Simulation summary

With DFT-PBE, we obtain for GeSi5C5Sn in P3m1, #156 ((0001) biaxial strain, ε = -0.5%) a lattice constant a of 3.235 Å, a lattice constant c of 16.80 Å, a density of 4.273 g/cm³, a mean distance to the nearest neighbour of 1.951 Å, a shortest distance from Ge to its first shell of neighbours of 2.312 Å and a longest distance from Ge to its first shell of neighbours of 2.419 Å.
With DFT-PBEsol, we obtain for hafnium tin oxide (HfSn3O8) in P2/m, #10 ((001) biaxial strain, ε = +2.4%) a lattice constant a of 4.906 Å, a lattice constant b of 3.283 Å, a lattice constant c of 9.282 Å, a density of 7.361 g/cm³, a mean distance to the nearest neighbour of 2.072 Å and a shortest distance from Hf to its first shell of neighbours of 2.082 Å.
Calculations on CrMoN2 in P-3m1 with DFT-PBE (remark: doubtful) yield a lattice constant a of 2.797 Å, a lattice constant c of 5.399 Å, a density of 7.989 g/cm³, a mean distance to the nearest neighbour of 2.075 Å, a shortest distance from N to its first shell of neighbours of 2.043 Å and a longest distance from N to its first shell of neighbours of 2.168 Å.
With DFT-PBEsol, we obtain for yttrium indium aluminum nitride (Y3In2Al3N8) in Cm, #8 a lattice constant a of 21.05 Å, a lattice constant b of 3.204 Å, a lattice constant c of 5.597 Å, a density of 6.097 g/cm³, a mean distance to the nearest neighbour of 2.171 Å and a β of the conventional cell of 95.79 °.
With DFT-PBE, we obtain for w-BN (8 GPa) a lattice constant a of 2.535 Å, a lattice constant c of 4.192 Å, a density of 3.533 g/cm³, a mean distance to the nearest neighbour of 1.555 Å, a shortest distance from N to its first shell of neighbours of 1.555 Å and a longest distance from N to its first shell of neighbours of 1.570 Å. In the lab, BN (w-BN (wurtzite), P63mc) at ambient pressure shows a density of 3.454 g/cm³. In the lab, BN (wurtzite, P63mc) at ambient pressure shows a = 2.55 Å (300 K).
With DFT-r2SCAN, we obtain for Hf6CN3 in Pm, #6 ((100) biaxial strain, ε = +1.5%) a lattice constant a of 5.546 Å, a lattice constant b of 3.270 Å, a lattice constant c of 8.119 Å, a density of 13.06 g/cm³, a mean distance to the nearest neighbour of 2.259 Å and a shortest distance from Hf to its first shell of neighbours of 2.252 Å.
Calculations on barium titanium tin oxide (Ba2TiSnO6) in P4/mmm, #123 ((110) biaxial strain, ε = -2%) with DFT-PBE yield a lattice constant a of 4.103 Å, a lattice constant c of 8.033 Å, a density of 6.599 g/cm³, a mean distance to the nearest neighbour of 2.172 Å, a shortest distance from Ti to its first shell of neighbours of 1.934 Å and a longest distance from Ti to its first shell of neighbours of 2.052 Å.
With PBE+D3(BJ), we obtain for WPBr in P-6m2, #187 (1 GPa) a lattice constant a of 3.154 Å, a lattice constant c of 12.22 Å, a density of 9.299 g/cm³, a mean distance to the nearest neighbour of 2.542 Å and a mean distance from the Br site to its 3 nearest neighbours of 2.642 Å.
Calculations on indium copper oxide (InCu7O4) in C2/m, #12 with DFT-PBE (remark: doubtful) yield a lattice constant a of 6.479 Å, a lattice constant b of 6.055 Å, a β of the conventional cell of 99.80 ° and a mean distance from the In site to its 2 nearest neighbours of 2.497 Å.
With DFT-PBEsol, we obtain for ordered Sc0.4In0.4Ga0.2N in R3m, #160 (+3% [0001] uniaxial strain) a lattice constant a of 3.170 Å, a lattice constant c of 39.87 Å, a density of 6.593 g/cm³, a mean distance to the nearest neighbour of 2.245 Å, a shortest distance from In to its first shell of neighbours of 2.308 Å and a longest distance from In to its first shell of neighbours of 2.334 Å.
Calculations on ordered Zr0.5Ti0.5PtSi2 in Pm, #6 ((010) biaxial strain, ε = -1.5%) with DFT-PBE yield a lattice constant a of 5.177 Å, a lattice constant b of 4.120 Å, a lattice constant c of 5.661 Å, a density of 8.822 g/cm³, a mean distance to the nearest neighbour of 2.579 Å and a shortest distance from Pt to its first shell of neighbours of 2.536 Å.
With DFT-PBEsol, we obtain for tantalum niobium carbide (TaNbC) in P3m1, #156 a lattice constant a of 3.103 Å, a lattice constant c of 4.936 Å, a density of 11.54 g/cm³, a mean distance to the nearest neighbour of 2.178 Å, a shortest distance from Ta to its first shell of neighbours of 2.176 Å and a longest distance from Ta to its first shell of neighbours of 2.176 Å.